Calculated properties

Task: estimate the r2SCAN+U result for monoclinic BaV$_2$O$_{10}$As$_2$ (Cc) (remark: the magnetic order is undecided).
Answer: net moment 0.00 μB per atom

Task: estimate the r2SCAN+rVV10 result for orthorhombic Ga$_2$S$_9$ (Aea2).
Answer: energy of formation -0.31 eV per atom

Task: estimate the AFQMC on cohesion (against r2SCAN) result for tetragonal BaNa$_2$SiO$_4$ (I$\bar{4}$2m).
Answer: correction by AFQMC to the cohesive energy -0.01 eV per atom

Task: estimate the r²SCAN result for the (103) surface of Co9Si (Imma).
Answer: surface energy 2.49 J/m²

Q: What does GGA-PBEsol give for rhombohedral VMgN$_2$ (R$\bar{3}$m)?
A: The bulk modulus is 223 GPa.

Q: What does r²SCAN give for monoclinic CuLa$_2$SrO$_5$ (C2/m)?
A: The largest atomic moment is 0.54 μB, the magnetisation is 0.00 T and the lead of parallel spins over the best other order is -168 meV per magnetic atom.

Q: What does r2SCAN+rVV10 give for orthorhombic Pd$_3$Nd$_2$Sb$_4$ (Pnma)?
A: The energy of formation is -0.86 eV per atom.

Q: What does r2SCAN+rVV10 give for Bi2Ni2S5 (P63/mmc)?
A: The density is 6.03 g/cm³, the energy above competing phases is 184 meV/atom, the cohesive energy is 3.66 eV/atom and the states at Fermi level is 0.42 per eV per atom.